We ran hybrid DFT (HSE06) on Cd2ZnSe3 (Imm2) and found that its a is 4.224 Å, its lattice parameter b is 12.71 Å, its cell length c is 6.014 Å, its ρ<sub>calc</sub> is 5.422 g/cm^3, its avg. NN distance r<sub>NN</sub> is 2.534 Å and its smallest interatomic separation is 2.468 Å.
We ran DFT (PBEsol) on the Re<sub>Ta</sub> defect in fergusonite TaGdO<sub>4</sub> (C2/c, no. 15) (12.5% Re) and found that its calculated width of the largest electronic gap close to E<sub>F</sub> is 2.218 eV and its calculated HOMO-LUMO energy gap ΔE<sub>HL</sub> is 0.605 eV.
We ran optB88-vdW on SnAgY<sub>2</sub> (P4/mmm, no. 123) and found that its bulk modulus B<sub>0</sub> is 63 GPa.
When a (110)-oriented surface of GaZnSc<sub>2</sub> (Fm-3m, no. 225) (11.7 Å film) is calculated with DFT (r2SCAN), the surface energy σ is 1.42 J/m2.
We ran PET-OMat-S (machine-learned potential) on Co<sub>2</sub>NbSc (P4/mmm, no. 123) and found that its mean atomic volume is 15.2 Å³/atom.
We ran hybrid DFT (HSE06) on Mg8S3O2SeTe2 (Pmm2) and found that its calculated E<sub>gap</sub> is 0.77 eV.
We ran DFT (r2SCAN) on the neutral V<sub>As</sub> defect in SnCdAs<sub>2</sub> (P-4m2, no. 115) (32-atom cell, from the pure elements) (remark: doubtful) and found that its formation enthalpy is 1.49 eV.
We ran mBEEF on the (100) surface of Y2ZrAs3 (I4/mmm) (8.0 Å film) and found that its average DOS within approximately ±0.2 eV of the Fermi level is 0.315 states/eV per atom.
We ran HISS on the neutral V<sub>Au</sub> defect (site 3 of 5) in Au<sub>5</sub>Ta (Amm2, no. 38) (36-atom cell) and found that its average DOS within approximately ±0.4 eV of the Fermi level is 0.393 states/eV per atom.
We ran DFT (r2SCAN) on the C<sub>N</sub> defect (site 2 of 6) in ordered Zr<sub>0.5</sub>Ti<sub>0.5</sub>N (P3m1, no. 156) (16.7% C) and found that its average DOS within approximately ±0.4 eV of the Fermi level is 0.339 states/eV per atom.
When the (10-10) surface of Nb2Ru (P-3m1) (15.6 Å film) is calculated with hybrid DFT (HSE06), the average DOS within approximately ±0.2 eV of the Fermi level is 0.472 states/eV per atom.
We ran DFT (PBEsol) on the In<sub>Si</sub> defect in Ni<sub>2</sub>HfSi<sub>2</sub> (I4/mmm, no. 139) (1 in 10) and found that its substitutional energy is 2.63 eV.